Simulation summary

Within DD-PBE0 on HSE06 geometries, Ga on Al's site next to a vacancy of Al in wurtzite AlN in P63mc (charge 0, spin 3/2, about Cs symmetry, nucleus: Al with 4 N at 1.86 to 1.89 Å, 1.86 Å from the atom with the most spin, mean of 2 alike, the higher in isotropic coupling's size of 2 such) is found to have a ²⁷Al nuclear quadrupole coupling constant (NQCC) of -2.70 MHz and a ∫(ρ↑ − ρ↓) dV over the atom's Voronoi cell of -0.001 electrons.
Within r2SCAN+rVV10//rev-vdW-DF2, CH3CH(CH3)OH* → CH3C(CH3)OH* + H* on Rh(111) with 2.5 Me-amd per nm² (1.57 nm² cell, Me-amd: N,N'-dimethylacetamidinate) (remark: the same calculation in rev-vdW-DF2 missed its lab check on clean surfaces' barriers; any barrier to entering the layer is left out; the slab's lower magnetic state isn't used) is found to have a transition-state energy referenced to the vapor-phase reactant of 0.03 eV.
the reaction AlH(CH3)2* → AlH(CH3)* + CH3* on Al-terminated RuAl(100) precovered with 1.9 chd per nm² (1.61 nm² cell, chd: 1,3-cyclohexadiene) was studied in rev-vdW-DF2 (remark: this method puts whole depositions too far uphill), where its ΔE of reaction with adsorbates at infinite separation equals 0.43 eV.
Within harmonic transition-state theory on RPBE//rev-vdW-DF2, the reaction Al(C2H5)3* → Al(C2H5)2* + C2H5* on Al-terminated θ-CuAl2(001) precovered with 1.1 iPr-amd per nm² (1.83 nm² cell, iPr-amd: N,N'-diisopropylacetamidinate) (remark: no saddle was found on the path; may be too fast, as any rise to the separated fragments isn't counted) is found to have a log10 of the reactive sticking coefficient at 300 °C, neglecting site blocking by the layer of -12.8.
Within r2SCAN on HSE06 geometries, the P_Si–B_Si complex in zircon-type hafnium silicate (charge -1, spin 1/2, about C1 symmetry, nucleus: O with 1 P at 1.60 Å and 2 Hf at 2.21 to 2.28 Å, 1.6 Å from the atom with the most spin) (remark: this charge is never the stable one) is found to have a CQ(¹⁷O) of -5.59 MHz and a ∫(ρ↑ − ρ↓) dV over the atom's Voronoi cell of 0.021 electrons.
Within PBEsol ΔSCF on HSE06 geometries, an O atom (bonded to 3 Al at 1.79 to 1.96 Å and 1 Hf at 2.39 Å; 1.9 Å into the amorphous Al2O3 from the interface) in a stack of bilayer of a-HfO2 on top of a-Al2O3 (remark: atoms' shifts narrowly missed their lab check; one small model of the interface) is found to have an O 1s core-electron binding energy shift (ΔCEBE), with the a-Al2O3 interior average set to zero of 0.45 eV, an initial-state shift ΔEB of the O 1s level relative to its mean in the interior of the amorphous Al2O3 of 0.46 eV and a final-state contribution to the O 1s core-level shift relative to the mean line inside the amorphous Al2O3 of -0.01 eV.
interstitial B at the metastable form of the coincidence interface of C54 TiSi2(001) with N-terminated wurtzite AlN(000-1) (one solute atom per 0.79 nm², matched at 4:9 surface cells, rotated by 0.1°, AlN strained by 2.5% and 1.9%, with a the shortest axis and c the longest) was studied in RPBE (remark: the same calculation in r2SCAN missed its lab check; an idealized interface, with no sites tried inside the AlN; the clean interface may be only metastable; the conductor would break within itself first; the fracture surfaces are metastable; includes a transfer of charge that parted faces wouldn't have), where its change in Griffith work of interfacial separation per solute atom (Rice-Wang, negative if embrittling), solute on the AlN fracture surface equals -2.77 eV.
Within r2SCAN, a Ga atom (bonded to 5 O; 3.94 Å from the defect) at an O vacancy holding one H (charge -1; as H on metal; the missing O was bonded to 2 Ga and 1 Zn; nearest metals Zn at 1.6 Å, Ga at 1.7 Å, Ga at 1.9 Å, Ga at 3.2 Å and Ga at 3.2 Å) in a-In–Ga–Zn–O with cation ratio In:Ga:Zn = 1:4:1 (remark: such values missed their lab check; a learned potential made the glass; metals trap two of the electrons, and in HSE06 such forms are almost never as stable as charge +1) is found to have a NQCC C_Q for Ga-71 of 9.9 MHz and an EFG asymmetry parameter η of 0.44.
Within HSE06 on r2SCAN geometries, an O atom (bonded to 1 In and 2 Ga; 3.60 Å from the defect) at an O vacancy (charge 0; the missing O was bonded to 2 In and 2 Ga; nearest metals In at 1.8 Å, Ga at 2.1 Å, Ga at 2.1 Å, In at 2.6 Å and Ga at 3.3 Å) in amorphous ternary oxide containing indium and gallium in a mole ratio of 1 to 2 (remark: such values missed their lab check; a learned potential made the glass) is found to have a ¹⁷O quadrupole coupling C_Q (eQV_zz/h) of 5.22 MHz.
V on W's site in WC in P-6m2 (rich limits set by the pure elements or spontaneous vacancies, ignoring other compounds) was studied in optB86b-vdW on r2SCAN geometries (remark: not checked against measurements), where its dissolution energy of V from bulk V (W-rich) equals 0.09 eV and its dissolution energy of V from bulk V (C-rich) equals -0.40 eV.
substitutional Cl (for Al) at the Al3Sc/wurtzite-AlN (111)/(000-1) coincidence interface, AlN N-terminated (solute coverage 1 atom per 1.16 nm², 4:13 coincidence cell, 13.9° rotation, AlN strained 3.2% and 3.2%) was studied in RPBE (remark: the same calculation in r2SCAN missed its lab check; an idealized interface, with no sites tried inside the AlN; the conductor would break within itself first; the fracture surfaces are metastable), where its change in Griffith work of interfacial separation per solute atom (Rice-Wang, negative if embrittling), solute on the Al3Sc fracture surface equals -2.22 eV.
The Y_Al–Hf_Al complex in α-alumina (charge -1, atom: Hf with 6 O at 1.96 to 2.29 Å, part of the defect) was studied in PBEsol ΔSCF on r2SCAN geometries (remark: such values missed their lab check, which had only other elements; the frozen core may make Hf's shifts 10 to 20% too large), where its Hf 4f XPS chemical shift vs. Hf on the Al site (q = +1) equals -2.97 eV.
The reaction N-H* + SiMe3(NMe2) → N-SiMe3* + HNMe2 (first ligand exchange) on θ-TaN(0001), with a full layer of NH in the places of the next N (0.89 nm² cell) was studied in r2SCAN+rVV10 (remark: not checked against measurements; its electronic state is in doubt), where its reactant adsorption energy (negative if bound) equals -0.73 eV, its energy of reaction between isolated reactants and isolated products equals -0.38 eV, its energy of reaction from isolated reactants to adsorbed products, before any product desorbs equals -0.83 eV and its desorption energy E_des (gaseous product) equals 0.45 eV.
The Bi_Si–Au_Si complex in Si (silicon) (charge -1, spin 1/2, about C1 symmetry, nucleus: Au with 3 Si at 2.35 to 2.38 Å and 1 Bi at 2.78 Å, part of the defect, 2.38 Å from the atom with the most spin) was studied in HSE06, where its ∫(ρ↑ − ρ↓) dV over the atom's Voronoi cell equals 0.184 electrons, its l = 0 projected spin population in the atom's PAW sphere equals -0.004 electrons, its net p-electron spin within the atom's projector augmented-wave sphere equals 0.086 electrons and its d-projected spin magnetization within the atom's PAW sphere equals 0.041 electrons.
a Si vacancy near the interface of SiO2 on relaxed Si0.5Ge0.5(001) (0.8 Å into the Si0.5Ge0.5 from interface 2, at a site bonded to 1 Ge + 2 O + 1 Si) was studied in HISS (remark: one site in one model; shallow levels aren't counted; the defect moves or rebonds away from this site; includes a wider rearrangement of the stack), where its most stable defect charge state with the Fermi energy at the valence-band maximum of Si0.5Ge0.5 equals 1 e and its stable charge state for the Fermi level at the Si0.5Ge0.5 conduction band minimum equals -2 e.
Within rev-vdW-DF2, solid Cu(C5H2F7N2)2 (C5H2F7N2 has SMILES N=C(C(F)=C([NH-])C(F)(F)F)C(F)(F)F) (molecular solid, P42/n, 4 f.u. per primitive cell) (remark: this method missed its lab check on differences between like compounds; probably too high, as the crystal has no thermal expansion or disorder) is found to have a solid-to-vapor entropy change at 1 bar and 298 K of 218 J/(mol K).